Simulation summary

PdAgZn₂ (Fm3̄m) by r2SCAN => share of sunlight that a flat surface absorbs 15 %, plasmonic quality −ε1/ε2 at 633 nm 10.13, reflectance at 633 nm 95 %, transmittance of daylight through a film 10 nm thick 67 %
NbTe₃ (P2₁/m) by r2SCAN+rVV10 => share of sunlight that a flat surface absorbs 54 %, plasmonic quality −ε1/ε2 at 633 nm 0.00, reflectance at 633 nm 41 %
MgPdIn (Pnma) by r2SCAN => share of sunlight that a flat surface absorbs 31 %, plasmonic quality −ε1/ε2 at 633 nm 0.61, reflectance at 633 nm 62 %, transmittance of daylight through a film 10 nm thick 27 %, contrast of the reflectance between polarisations at 633 nm 27 points
BaCu₂Si₂ (I4/mmm) by r2SCAN => share of sunlight that a flat surface absorbs 47 %, plasmonic quality −ε1/ε2 at 633 nm 0.00, reflectance at 633 nm 42 %, transmittance of daylight through a film 10 nm thick 41 %, contrast of the reflectance between polarisations at 633 nm 9 points, ratio of the second-greatest to the greatest of the three principal plasma energies 0.84
CaAu₂ (P6/mmm) by r2SCAN+rVV10 => share of sunlight that a flat surface absorbs 38 %, plasmonic quality −ε1/ε2 at 633 nm 0.60, reflectance at 633 nm 51 %
CaTlP (P4/nmm) by r2SCAN+rVV10 => share of sunlight that a flat surface absorbs 63 %, plasmonic quality −ε1/ε2 at 633 nm 0.00, reflectance at 633 nm 32 %
Ti₃SnC (Pm3̄m) by r2SCAN => share of sunlight that a flat surface absorbs 50 %, plasmonic quality −ε1/ε2 at 450 nm 0.00, reflectance at 450 nm 45 %, contrast of the reflectance between polarisations at 450 nm 2 points
YCuAs₂ (P4/nmm) by r2SCAN => share of sunlight that a flat surface absorbs 46 %, plasmonic quality −ε1/ε2 at 300 nm 0.21, reflectance at 300 nm 50 %, transmittance of daylight through a film 10 nm thick 37 %, contrast of the reflectance between polarisations at 300 nm 17 points, ratio of the second-greatest to the greatest of the three principal plasma energies 1
PtTe (P6₃/mmc) by r2SCAN+rVV10 => share of sunlight that a flat surface absorbs 28 %
ThRu2Al (Fm-3m) by r2SCAN => share of sunlight that a flat surface absorbs 47 %, plasmonic quality −ε1/ε2 at 800 nm 0.00, reflectance at 800 nm 56 %, transmittance of daylight through a film 10 nm thick 22 %
Nb₃S₄ (P6₃/m) by r2SCAN => share of sunlight that a flat surface absorbs 58 %, transmittance of daylight through a film 200 nm thick 0.0 %, ratio of the second-greatest to the greatest of the three principal plasma energies 0.32
LiMgPt (F4̄3m) by r2SCAN => share of sunlight that a flat surface absorbs 39 %, plasmonic quality −ε1/ε2 at 633 nm 0.10, reflectance at 633 nm 52 %, transmittance of daylight through a film 10 nm thick 26 %, contrast of the reflectance between polarisations at 633 nm 0 points, mean ε2 of the transitions between bands from 800 to 2500 nm 14.2
Au₃Cd (I4/mmm) by r2SCAN => share of sunlight that a flat surface absorbs 18 %, plasmonic quality −ε1/ε2 at 633 nm 2.80, reflectance at 633 nm 84 %, transmittance of daylight through a film 10 nm thick 45 %, contrast of the reflectance between polarisations at 633 nm 2 points, ratio of the second-greatest to the greatest of the three principal plasma energies 1
KMg₂InP (P4/nmm) by r2SCAN+rVV10 => share of sunlight that a flat surface absorbs 53 %, plasmonic quality −ε1/ε2 at 633 nm 0.00, reflectance at 633 nm 44 %, transmittance of daylight through a film 10 nm thick 36 %, contrast of the reflectance between polarisations at 633 nm 3 points
LiCaAu₂ (Fm3̄m) by r2SCAN => share of sunlight that a flat surface absorbs 34 %, plasmonic quality −ε1/ε2 at 633 nm 0.27, reflectance at 633 nm 62 %, transmittance of daylight through a film 10 nm thick 24 %, contrast of the reflectance between polarisations at 633 nm 0 points, ratio of the second-greatest to the greatest of the three principal plasma energies 1
SrZnAl (Pnma) by r2SCAN => share of sunlight that a flat surface absorbs 42 %, plasmonic quality −ε1/ε2 at 300 nm 0.97, reflectance at 300 nm 60 %, transmittance of daylight through a film 10 nm thick 21 %
MgGaAl (I41/amd) by r2SCAN => share of sunlight that a flat surface absorbs 15 %, plasmonic quality −ε1/ε2 at 633 nm 1.21, reflectance at 633 nm 82 %, transmittance of daylight through a film 10 nm thick 11 %
BaRhSn₃ (I4mm) by r2SCAN => share of sunlight that a flat surface absorbs 41 %, plasmonic quality −ε1/ε2 at 800 nm 0.59, reflectance at 800 nm 65 %, transmittance of daylight through a film 10 nm thick 29 %, contrast of the reflectance between polarisations at 800 nm 23 points
BaSbF (P4/nmm) by r2SCAN+rVV10 => share of sunlight that a flat surface absorbs 39 %, plasmonic quality −ε1/ε2 at 1550 nm 2.16, reflectance at 1550 nm 66 %, transmittance of daylight through a film 10 nm thick 84 %, contrast of the reflectance between polarisations at 1550 nm 75 points, ratio of the second-greatest to the greatest of the three principal plasma energies 1
LiIn3 (Pm-3m) by r2SCAN+rVV10 => share of sunlight that a flat surface absorbs 14 %, plasmonic quality −ε1/ε2 at 532 nm 2.80, reflectance at 532 nm 88 %, transmittance of daylight through a film 10 nm thick 17 %, contrast of the reflectance between polarisations at 532 nm 0 points, ratio of the second-greatest to the greatest of the three principal plasma energies 1
W₄TcSiB₂ (I4/mcm) by r2SCAN => share of sunlight that a flat surface absorbs 29 %, plasmonic quality −ε1/ε2 at 633 nm 1.11, reflectance at 633 nm 75 %, transmittance of daylight through a film 10 nm thick 29 %, contrast of the reflectance between polarisations at 633 nm 15 points, ratio of the second-greatest to the greatest of the three principal plasma energies 1
Ti2CF2 (P-3m1) by r2SCAN+rVV10 => share of sunlight that a flat surface absorbs 46 %, plasmonic quality −ε1/ε2 at 633 nm 0.00, reflectance at 633 nm 48 %
Pd₅CdAs (P4/mmm) by r2SCAN+rVV10 => share of sunlight that a flat surface absorbs 39 %, plasmonic quality −ε1/ε2 at 800 nm 0.37
ZrMoP (P-62m) by r2SCAN => share of sunlight that a flat surface absorbs 48 %, plasmonic quality −ε1/ε2 at 633 nm 0.00, reflectance at 633 nm 53 %, transmittance of daylight through a film 10 nm thick 15 %, contrast of the reflectance between polarisations at 633 nm 0 points, mean ε2 of the transitions between bands from 800 to 2500 nm 22.1